Calculated properties

Calculations on Sb2O3 (space group Pccn) with r2SCAN+rVV10 yield a density of 5.94 g/cc, a formation energy with respect to competing phases of -35 meV/atom and an atomisation energy per atom of 4.28 eV per atom. As measured, it has a density of 5.67 g/cm³ (valentinite). As measured, Sb2O3 (phase not stated) has a cohesive energy of 4.0547 eV per atom (0 K).

Calculations on ScTi8N11 (space group P-1) with r²SCAN yield a density of 4.59 g/cc, a formation energy with respect to competing phases of 78 meV/atom, an atomisation energy per atom of 6.43 eV per atom and a N(EF) of 0.23 per eV per atom.

With r²SCAN, we obtain for monoclinic Mg₁₂Sc₂SiY (space group P2₁/m) a density of 2.23 g/cc, a formation energy with respect to competing phases of 73 meV/atom, an atomisation energy per atom of 2.43 eV per atom and a N(EF) of 0.51 per eV per atom.

With r²SCAN, we obtain for trigonal CuAlTe₂ (copper aluminum telluride) (space group P-3m1) a density of 4.96 g/cc, a formation energy with respect to competing phases of 117 meV/atom and an atomisation energy per atom of 3.31 eV per atom. When CuAlTe2 (chalcopyrite, I-42d) is measured, the density is 5.5 g/cm³.

With r2SCAN+U, we obtain for triclinic HgIn₂Mn₄O₂₄Te₄ (space group P-1) a density of 6.05 g/cc and a formation energy with respect to competing phases of 12 meV/atom.

Calculations on tetragonal Au₂Co₂Ti₃ (space group I4/mmm) (spin-unpolarized) with r²SCAN yield a density of 10.62 g/cc, an atomisation energy per atom of 4.59 eV per atom and a N(EF) of 1.094 per eV per atom.

Calculations on hexagonal Pu₂Y (space group P6/mmm) with r²SCAN yield a density of 10.90 g/cc, an atomisation energy per atom of 3.54 eV per atom and a N(EF) of 1.284 per eV per atom.

With r²SCAN, we obtain for triclinic Be₃H₉La (space group P1) a density of 2.40 g/cc, a formation energy with respect to competing phases of 35 meV/atom and an atomisation energy per atom of 3.04 eV per atom.

Calculations on HfPd2 (space group P6222) with r2SCAN+rVV10 yield a density of 13.10 g/cc, a formation energy with respect to competing phases of 54 meV/atom, an atomisation energy per atom of 5.97 eV per atom and a N(EF) of 0.61 per eV per atom.

With r2SCAN+rVV10, we obtain for hexagonal Pt₂Ru (space group P6₃/mmc) a density of 18.67 g/cc, a formation energy with respect to competing phases of 70 meV/atom, an atomisation energy per atom of 6.27 eV per atom and a N(EF) of 1.26 per eV per atom.

Calculations on orthorhombic Nb₂Se₄Sr (space group P2₁2₁2₁) with r2SCAN+rVV10 yield a density of 5.88 g/cc, a formation energy with respect to competing phases of 23 meV/atom and an atomisation energy per atom of 5.16 eV per atom.

With HSE06+D3, we obtain for orthorhombic AgCs (space group Cmcm) a density of 4.82 g/cc and a formation energy with respect to competing phases of 157 meV/atom.